Computed values

## NbO-type molybdenum mononitride, neutral B in an interstitial position, supercell size: 24 atoms
LDA results
N(E) within ~0.4 eV of E_F: 0.450 states/eV per atom

## tetragonal Al1 Ge3 Sr2 Zn4 (space group No. 115), neutral vacant Zn site (site 1 of 3), supercell size: 30 atoms
HSE06 results
N(E) within ~0.4 eV of E_F: 0.236 states/eV per atom

## rhombohedral Al1 Pt3 Sc2 (space group No. 166)
r2SCAN+D3(BJ) results
N(E) within ~0.4 eV of E_F: 0.492 states/eV per atom

## Hf3TiSe8 (space group P-3m1), neutral Ti interstitial, 36-atom cell
rVV10 results
N(E) within ~0.4 eV of E_F: 0.393 states/eV per atom

## hexagonal Ga4 Zr5 (space group No. 193)
HSE06 results
N(E) within ~0.4 eV of E_F: 0.692 states/eV per atom

## orthorhombic Al1 B3 N3 P1 (space group No. 44)
TM results
N(E) within ~0.4 eV of E_F: 0.167 states/eV per atom

## Ta4W5 (space group I4/mmm), V substituting for W (next to 8 W), 1 in 15
HSE12s results
N(E) within ~0.4 eV of E_F: 0.653 states/eV per atom

## hexagonal Co12 P7 Sc2 (space group No. 174)
HSE06 results
remark: doubtful: the average over energy may be far from the value at the Fermi level itself, and can even change the other way
N(E) within ~0.4 eV of E_F: 0.201 states/eV per atom
spin polarization near E_F: 30.10 %

## hexagonal Co3 Ni1 (space group No. 194), substitutional Pt impurity at the Ni site, 1 of 6 replaced
HSE06 results
remark: doubtful: the cells may be in different spin or electronic states, so their differences needn't come from the stated change
N(E) within ~0.4 eV of E_F: 0.321 states/eV per atom
spin polarization near E_F: -42.85 %
net μ_spin per cell: 38.34 Bohr magnetons
maximum atom-resolved spin moment: 2.140 Bohr magnetons

## omega-tungsten diboride
BEEF-vdW results
N(E) within ~0.4 eV of E_F: 0.276 states/eV per atom

## A15 Ta3Sn, substitutional Mg impurity at the Ta site, 1 of 24 replaced
HSE06 results
N(E) within ~0.4 eV of E_F: 0.639 states/eV per atom

## epsilon-tantalum mononitride (space group No. 189)
HSE06 results
N(E) within ~0.4 eV of E_F: 0.076 states/eV per atom